Calculated properties

CaN2I2 (C2/m, no. 12) was studied in r2SCAN+rVV10 shifted to the HSE06 gap, where its long-wavelength refractive index equals 1.76, its electronic dielectric constant equals 3.11, its refractive index at 589 nm equals 1.80, its long-wavelength Δn equals 0.079, its birefringence at 589 nm equals 0.085 and its Abbe's number equals 27.
Within r²SCAN, V2Ru3 (I4/mmm, no. 139) is found to have a ΔE_f of -0.2 eV per atom.